At the rev-vdW-DF2 level, the reaction Rh(EtCp)(chd)* → Rh(chd)* + (EtCp)* on Rh(111) precovered with 5.7 NH per nm² (1.57 nm² cell, chd: 1,3-cyclohexadiene) (remark: this method missed its lab check on clean surfaces' barriers; DFT didn't follow the whole path) shows a reaction barrier measured from the adsorbed reactant of 2.03 eV and an Ea,app (from the gas-phase reactant) of 1.03 eV.

At the rev-vdW-DF2 level, the reaction cyclo[CH2CH2CH2CH2CH2CH2CH2CH2]* → cyclo[CH2CH2CH2CH2CH2CH2CH2CH]* + H* on Ir(100) (remark: this method missed its lab check) shows a reaction barrier measured from the adsorbed reactant of 0.41 eV and an Ea,app (from the gas-phase reactant) of -0.45 eV.

At the RPBE//rev-vdW-DF2 level, the HN(CH3)2* → N(CH3)2* + H* step on the (001) face of Al/Cu-terminated η2-CuAl, indexed with b < c < a shows a reaction barrier measured from the adsorbed reactant of 1.08 eV and an Ea,app (from the gas-phase reactant) of 0.41 eV.

According to rev-vdW-DF2, N2H4* dissociation to NH2NH* + H* on Cl/Mo(110) with 5.3 Cl atoms/nm² (slab cell with a surface area of 1.12 nm²) (remark: this method missed its lab check on clean surfaces' barriers; the layer rearranges into a higher form than its reference, and a lower one may exist) has a reaction barrier measured from the adsorbed reactant of 0.69 eV, a reverse barrier referenced to the products adsorbed separately of 1.59 eV and a transition-state energy relative to that on the clean surface, both referenced to the gas phase of 0.38 eV.

According to RPBE//rev-vdW-DF2, the reaction CH3CH2I* → CH2CH2I* + H* on Ru(0001) precovered with 1.9 chd per nm² (1.59 nm² cell, chd: 1,3-cyclohexadiene) (remark: only an estimate, as no saddle converged; a reactant or product has no intact minimum; further bonds break past the saddle) has a reaction barrier measured from the adsorbed reactant of 1.30 eV.

According to optB88-vdW//rev-vdW-DF2, the SiHCl3* → SiHCl2* + Cl* step on Si-terminated Mo3Si(110) at a N(CH3)2 precoverage of 3.7 nm⁻² (slab cell with a surface area of 1.35 nm²) (remark: the same calculation in rev-vdW-DF2 missed its lab check on clean surfaces' barriers; the barrier may be too high, as the path starts above the reactants' lowest state; the search may have missed a lower arrangement of the layer; a lower path may have been missed; DFT didn't follow the whole path) has a reaction barrier measured from the adsorbed reactant of 1.19 eV and an Ea,app (from the gas-phase reactant) of 0.71 eV.

According to optB88-vdW//rev-vdW-DF2, the decomposition CHNH* → CH* + NH* on θ-CuAl2(101) with Al/Cu termination (remark: the same calculation in rev-vdW-DF2 missed its lab check) has a reaction barrier measured from the adsorbed reactant of 1.25 eV.

According to optB88-vdW//rev-vdW-DF2, the reaction RuCp2* → Ru(cyclo[CCHCHCHCH])(Cp)* + H* on Al-terminated RuAl(100) precovered with 2.5 (Cp) per nm² (slab cell with a surface area of 1.61 nm²) (remark: the same calculation in rev-vdW-DF2 missed its lab check on clean surfaces' barriers; the saddle has no imaginary mode on a rigid slab; the barrier may be too low, as DFT didn't follow the whole path; DFT didn't follow the whole path) has a reaction barrier measured from the adsorbed reactant of 1.46 eV and an Ea,app (from the gas-phase reactant) of 0.63 eV.

According to RPBE//rev-vdW-DF2, the dissociation step Ni(CH2CHCH2)2(ad) → Ni(CH2CHCH2)(ad) + CH2CHCH2(ad) on Al/Ni-terminated NiAl(110) precovered with 22.4 × 10¹⁴ Ni atoms/cm² (slab cell with a surface area of 0.94 nm²) (remark: the surface itself rearranges; the layer rearranges into a higher form than its reference, and a lower one may exist; an adsorbed state may be short-lived; the barrier may be too high, as the path starts above the reactants' lowest state; the saddle has no imaginary mode on a rigid slab; the saddle is mainly another motion than the bond's breaking) has a reaction barrier measured from the adsorbed reactant of 0.52 eV.

At the RPBE//rev-vdW-DF2 level, the surface reaction MoOI_ads → MoI_ads + O_ads on tetragonal MoSi2(110) terminated by both Mo and Si atoms (remark: the saddle has no imaginary mode on a rigid slab) shows a reaction barrier measured from the adsorbed reactant of 1.23 eV.